At the r2SCAN0 level, Na$_2$LiAlF$_6$ (space group Fm$\bar{3}$m) shows a calculated minimum direct band gap of 10.62 eV, a crystallographic density D$_x$ of 3.13 g/cm³ and an energy above the lowest-energy combination of other phases of 28 meV per atom.

According to r2SCAN, Pt$_5$CuGa$_2$ (space group I4/mmm) (nonmagnetic calculation) has a bulk modulus K of 227 GPa.

According to HSE06, Si3AsP2 (space group P-62m) has a calculated minimum direct band gap of 1.88 eV.

At the r2SCAN+rVV10 level, K2Mo5O15 (space group C2/m) shows a magnetic moment per atom of 0.00 μB/atom.